Calculated properties

With r²SCAN shifted to the HSE06 gap, we obtain for AgMg2GaS4 (I-42m) a real part of the refractive index at 589 nm with the electric field perpendicular to c of 2.28 and a refractive index along the c axis at 589 nm of 2.23.

Calculations on K2 Ni1 Se4 V1 (Fddd, #70) with r²SCAN+rVV10 shifted to the HSE06 gap yield an index of refraction for a-polarized light (589 nm) of 2.72, a RI at 589 nm (along b) of 2.51 and a refractive index along the c axis at 589 nm of 2.55.

With r²SCAN+rVV10 shifted to the HSE06 gap, we obtain for Ba1 In2 Te4 (I422, #97) a real part of the refractive index at 589 nm with the electric field perpendicular to c of 3.05 and a refractive index along the c axis at 589 nm of 3.47.

Calculations on C10H8CdClN3S (P-1) with r²SCAN+rVV10 shifted to the HSE06 gap yield a 589 nm refractive index along an indicatrix axis inclined at 29° to a of 1.72, a n at 589 nm along the indicatrix axis 19° from the crystallographic c axis of 1.98 and a principal refractive index at 589 nm (45° from b) of 2.15.

With r²SCAN+rVV10 shifted to the HSE06 gap, we obtain for C2H18N8O8P2 (P-1, #2) a principal refractive index at 589 nm (7° from b) of 1.51, a n at 589 nm along the indicatrix axis 33° from the crystallographic c axis of 1.61 and a 589 nm refractive index along an indicatrix axis inclined at 24° to a of 1.64.

Calculations on N5 Rb1 (Pmmn, #59) with r²SCAN+rVV10 shifted to the HSE06 gap yield an index of refraction for a-polarized light (589 nm) of 1.49, a RI at 589 nm (along b) of 2.01 and a refractive index along the c axis at 589 nm of 1.48.

With r²SCAN+rVV10 shifted to the HSE06 gap, we obtain for Cl6 Hg1 Np1 Tl2 (R3, #146) a real part of the refractive index at 589 nm with the electric field perpendicular to c of 1.93 and a refractive index along the c axis at 589 nm of 2.01.

Calculations on Ag1 Bi1 Ge2 S6 (C2/c, #15) with r²SCAN shifted to the HSE06 gap yield a n at 589 nm along the indicatrix axis 47° from the crystallographic c axis of 3.14, a RI at 589 nm (along b) of 3.32 and a 589 nm refractive index along an indicatrix axis inclined at 31° to a of 3.34.

With r²SCAN shifted to the HSE06 gap, we obtain for Au3 P7 Sn1 (P2_1/m, #11) a 589 nm refractive index along an indicatrix axis inclined at 12° to a of 4.39, a RI at 589 nm (along b) of 5.24 and a n at 589 nm along the indicatrix axis 31° from the crystallographic c axis of 5.09.

Calculations on 3R-AgScO2 with r²SCAN shifted to the HSE06 gap yield a real part of the refractive index at 589 nm with the electric field perpendicular to c of 2.36 and a refractive index along the c axis at 589 nm of 2.23.

With r²SCAN+U shifted to the HSE06 gap, we obtain for Br6 Rb1 Tl2 U1 (R3, #146) a real part of the refractive index at 589 nm with the electric field perpendicular to c of 1.90 and a refractive index along the c axis at 589 nm of 1.88.

Calculations on Ac2 F1 N1 Te1 (I-4m2, #119) with r²SCAN shifted to the HSE06 gap + SOC yield a real part of the refractive index at 589 nm with the electric field perpendicular to c of 2.77 and a refractive index along the c axis at 589 nm of 2.65.

With r²SCAN+rVV10 shifted to the HSE06 gap, we obtain for Ba1 Po3 Sr2 (P-3m1, #164) a real part of the refractive index at 589 nm with the electric field perpendicular to c of 2.86 and a refractive index along the c axis at 589 nm of 2.88.

Calculations on Gd2 Li1 O6 Ru1 (P2_1/c, #14) with r²SCAN shifted to the HSE06 gap yield a n at 589 nm along the indicatrix axis 9° from the crystallographic c axis of 2.42, a refractive index (589 nm, nearly ⊥ bc plane) of 2.45 and a RI at 589 nm (along b) of 2.49.

With r²SCAN shifted to the HSE06 gap, we obtain for tetragonal BaC2 a real part of the refractive index at 589 nm with the electric field perpendicular to c of 1.81 and a refractive index along the c axis at 589 nm of 2.05.

With r²SCAN+U shifted to the HSE06 gap, we obtain for orthorhombic perovskite CeLuO3 an index of refraction for a-polarized light (589 nm) of 1.99, a RI at 589 nm (along b) of 1.96 and a refractive index along the c axis at 589 nm of 2.00.

With r²SCAN+rVV10 shifted to the HSE06 gap, we obtain for YAgNpS4 (Imma) an index of refraction for a-polarized light (589 nm) of 2.57, a RI at 589 nm (along b) of 2.76 and a refractive index along the c axis at 589 nm of 2.64.

Calculations on Cr2MoO8 (Cmm2) with r²SCAN+U+rVV10 shifted to the HSE06 gap yield an index of refraction for a-polarized light (589 nm) of 2.70, a RI at 589 nm (along b) of 2.71 and a refractive index along the c axis at 589 nm of 2.36.

With r²SCAN shifted to the HSE06 gap, we obtain for B6 Ba2 O12 Pb1 (R-3, #148) a real part of the refractive index at 589 nm with the electric field perpendicular to c of 1.76 and a refractive index along the c axis at 589 nm of 1.68.

Calculations on Na4 S8 Ti1 Y3 (R-3m, #166) with r²SCAN shifted to the HSE06 gap yield a real part of the refractive index at 589 nm with the electric field perpendicular to c of 2.29 and a refractive index along the c axis at 589 nm of 2.16.

With r²SCAN+U+rVV10 shifted to the HSE06 gap, we obtain for Br3 Cr1 H9 N3 (P-1, #2) a 589 nm refractive index along an indicatrix axis inclined at 30° to a of 1.85, a n at 589 nm along the indicatrix axis 31° from the crystallographic c axis of 1.87 and a principal refractive index at 589 nm (13° from b) of 1.87.

With r²SCAN shifted to the HSE06 gap, we obtain for Ag1 Al1 F5 (Immm, #71) an index of refraction for a-polarized light (589 nm) of 1.58, a RI at 589 nm (along b) of 1.52 and a refractive index along the c axis at 589 nm of 1.64.

With r²SCAN+rVV10 shifted to the HSE06 gap, we obtain for Ba4TeSe3 (I4/mmm) a real part of the refractive index at 589 nm with the electric field perpendicular to c of 2.39 and a refractive index along the c axis at 589 nm of 2.38.

Calculations on Cs1 N4 Re1 Th1 (P2_1/m, #11) with r²SCAN shifted to the HSE06 gap yield an index of refraction at 589 nm for light polarized perpendicular to the ab-plane of 2.19, a RI at 589 nm (along b) of 2.26 and an index of refraction for a-polarized light (589 nm) of 2.54.